Computed values

crystal	case	functional	remark	log₁₀ of the net reaction rate per surface site (s⁻¹) at 150 °C, side reactions ignored	log₁₀ of the net reaction rate per surface site (s⁻¹) at 250 °C, side reactions ignored	log₁₀ of the net reaction rate per surface site (s⁻¹) at 350 °C, side reactions ignored
bare TiN(100) surface	reaction [C8H17S]* + Ru(tmm)(CO)3 → [C8H17S]Ru(tmm)(CO)2* + CO (Ru(tmm)(CO)3 = tricarbonyl(trimethylenemethane)ruthenium) at a full inhibitor layer of 1-octanethiol (bound by OctSH → C8H17S* + ½ H2; 5.6 per nm²), 10 Pa gas pressure, 1.78 nm² cell	transition-state theory on optB88-vdW//r²SCAN+rVV10	not checked against measurements; a structure isn't fully relaxed; from a constrained structure, not a true saddle; the final products' energy is unknown; with estimated vibrations	-139.7	-113.5	-95.6
amorphous HfO2 with 6.7 OH per nm²	reaction O-H* + HfCl4 → O-HfCl3* + HCl at a full inhibitor layer of imidazole (bound by imidazole + OH* → C3H3N2* + H2O; 3.3 per nm²), 1.19 nm² cell, gas at 10 Pa	transition-state theory on rev-vdW-DF2//r²SCAN+rVV10	not checked against measurements; an unconfirmed saddle; one patch of a glass that a learned potential made; the separated products may be too high; with estimated vibrations	-2.0	0.9	2.8
bare Cu(111)	reaction Ru(EtCp)(dmpd) → C14H19Ru* + H* (by C-H scission; Ru(EtCp)(dmpd) = (2,4-dimethylpentadienyl)(ethylcyclopentadienyl)ruthenium) at a full inhibitor layer of butanethiol (bound by BuSH → C4H9S* + ½ H2; 6.1 per nm²), 1.48 nm² cell, gas at 10 Pa	transition-state theory on optB88-vdW//r²SCAN+rVV10	not checked against measurements; a surface atom is drawn up, over an unknown barrier; from a constrained structure, not a true saddle; includes a rearrangement of the surface; the final products' energy is unknown; the inhibitors move aside, over an unknown barrier; with estimated vibrations	-38.3	-31.2	-26.3
amorphous SiO2 with 4.1×10¹⁴ OH/cm²	reaction O-H* + Ir(acac)3 → O-Ir(acac)2* + Hacac (Ir(acac)3 = tris(acetylacetonato)iridium) at a full inhibitor layer of (dimethylamino)trimethylsilane (bound by SiMe3(NMe2) + H* → SiC3H9* + C2H7N; 2.8 per nm²), less one molecule per cell,, 10 Pa gas pressure, 1.45 nm² cell	transition-state theory on optB88-vdW//r²SCAN+rVV10	not checked against measurements; from a constrained structure, not a true saddle; one patch of a glass that a learned potential made; the slab has a lower form; the top may be a constrained point on the way into the layer; with estimated vibrations	-10.8	-8.6	-7.7
clean Ru(0001) surface	reaction Hf(NMe2)4 → Hf(NMe2)3* + NMe2* (Hf(NMe2)4 = tetrakis(dimethylamido)hafnium) at a full inhibitor layer of octylphosphonic acid (bound by OctPO3H2 → PC8H18O3* + ½ H2; 5.7 per nm²), 10 Pa gas pressure, 1.57 nm² cell	transition-state theory on optB88-vdW//r²SCAN+rVV10	not checked against measurements; a structure isn't fully relaxed; a surface atom is drawn up, over an unknown barrier; from a constrained structure, not a true saddle; the final products' energy is unknown; with estimated vibrations	-79.9	-65.9	-56.4
bare W(110)	reaction SiH(NMe2)3 → SiH(NMe2)2* + NMe2* (SiH(NMe2)3 = tris(dimethylamino)silane) at a full inhibitor layer of butanethiol (bound by BuSH → C4H9S* + ½ H2; 6.1 per nm²), less one molecule per cell,, 1.48 nm² cell, gas at 10 Pa	transition-state theory on rev-vdW-DF2//r²SCAN+rVV10	not checked against measurements; from a constrained structure, not a true saddle; the final products' energy is unknown; the inhibitors move aside, over an unknown barrier; the reference layer relaxed to a lower form; with estimated vibrations	-55.8	-45.9	-39.2